First-principles data

[r²SCAN] magnesium niobium sulfide (MgNb2S4) (Pnnm), (130) face, outermost layer S, subsurface S and 2 Nb: tensile surface stress averaged over directions = 1.7 N/m
[HSE06] MgB7 (Imma), (110) surface, ending in half a plane of B over Mg, from the bulk band edges: electron affinity = 2.64 eV
[r²SCAN] magnetoplumbite-type calcium hexaluminate, neutral V_Ca defect, Ca-rich: formation energy = 9.80 eV
[r2SCAN+rVV10 with HSE06 band edges] ordered GeSe0.75S0.25 (P-1), S_Se defect, site 2i at 0.3 0.81 0.85, in the growth that favours it most: formation energy with Fermi level in mid gap = 0.00 eV
[r²SCAN] copper gold fluoride (CuAuF5) (P-1), (01-1) face, outermost layer F, subsurface F and CuAuF, from the bulk band edges: electron affinity = 7.02 eV
[r²SCAN] h-ZrRuP (P-62m), (10-10) surface, ending in Zr over P: work function = 3.56 eV
[r²SCAN] lithium scandium sulfide (LiScS2) (R-3m), (0001) face, outermost layer a half-occupied layer of Li, subsurface S, from the bulk band edges: ionization potential = 4.42 eV
[r²SCAN] HfTiO4 (P-1), neutral Hf vacancy, Hf-rich: formation energy = 15.28 eV
[HSE06] NdN (neodymium(III) nitride) (Fm-3m), (311) face, outermost layer a half-occupied layer of Nd, subsurface N, from the bulk band edges (remark: 4f levels left out): electron affinity = 2.08 eV
[r2SCAN+rVV10] ordered Hg0.8Cd0.2Te0.2Se0.8(001) surface (I-4m2), outermost layer a half-occupied layer of Hg, subsurface Se, Hg and Se and, on the other side, outermost layer a half-occupied layer of Hg, subsurface Te: mean surface energy = 0.24 J/m², mean tensile surface stress averaged over directions = 0.3 N/m
[r²SCAN] Co21Ge2B6 (Fm-3m), neutral V_Co defect, site 4a at 0 0 0, Co-rich: formation energy = 0.92 eV
[r2SCAN+rVV10 with HSE06 band edges] CsCdBr3 (P63/mmc), interstitial Cs, in the growth that favours it most (remark: further charges may be stable): formation energy with Fermi level in mid gap = 1.76 eV
[r2SCAN with HSE06 band edges] CaGa2S4 (calcium gallium sulfide) (Fddd), Ga_Ca defect, site 8a at 0.12 0.12 0.12: emission width at 300 K (electron capture at charge 0) = 0.50 eV
[r2SCAN with HSE06 band edges] BeSiAsP (Cc), O on P's site, in the growth that favours it most: formation energy with Fermi level at valence band top (charge +1) = 2.44 eV, formation energy with Fermi level at valence band top (charge 0) = 3.49 eV, formation energy with Fermi level at valence band top (charge -1) = 4.74 eV
[r2SCAN with HSE06 band edges] Cu8SiSe6 (Pmn21), P on Si's site, in the growth that favours it most (remark: By its imaginary polar vibration the perfect crystal would distort at 0 K, and these numbers are for the undistorted form): formation energy with Fermi level at valence band top (charge +1) = 0.29 eV, formation energy with Fermi level at valence band top (charge 0) = 1.57 eV, formation energy with Fermi level at valence band top (charge -1) = 2.22 eV
[r²SCAN] CoCu2Sr2O2S2 (I4/mmm): net magnetic moment = 0.00 μB per atom
[HSE06] CaAgPO4 (Cmcm), (010) surface, ending in half a plane of O over Ag, from the bulk band edges: ionization potential = 7.40 eV
[r²SCAN] Hf5C4N (Immm), dilute vanadium atom occupying a hafnium lattice site (remark: with a chemical potential of -2.23 eV for the replaced atom): heat of solution from its element = -0.20 eV
[r2SCAN+rVV10] ordered Hg0.25Cd0.75Te(110) surface (P-43m), outermost layer HgCdTe2, subsurface Cd2Te2, from the bulk band edges: electron affinity = 4.72 eV
[r²SCAN] zirconium sulfide (Zr5S8) (R-3m), (0001) face, outermost layer Zr, subsurface 3 S: work function = 2.56 eV
[r²SCAN] potassium strontium niobium chloride (K2SrNb6Cl18) (R-3), (01-12) face, outermost layer Cl, subsurface K, 2 Cl and Nb, from the bulk band edges: electron affinity = 3.80 eV
[r2SCAN+U] CrLaTeO6 (P-31c): energy above hull = 0.0 meV/atom, density = 5.70 g/cm³, formation energy with spin-orbit coupling = -2.398 eV/atom
[HSE06] zinc-blende ZnSe (F-43m), Se on Zn's site: transition level above valence band (+2/+1) = 0.27 eV, transition level below conduction band (+2/+1) = 2.15 eV, transition level above valence band (+1/0) = 0.64 eV, transition level below conduction band (+1/0) = 1.77 eV, transition level above valence band (0/-1) = 1.89 eV, transition level below conduction band (0/-1) = 0.52 eV
[r2SCAN+rVV10 with HSE06 band edges] Au2(SeO3)2(SeO4) (Cmc21), N on O's site, site 8b at 0.17 0.28 0.54 (remark: further charges may be stable): transition level above valence band (+1/0) = 1.75 eV, transition level below conduction band (+1/0) = 0.92 eV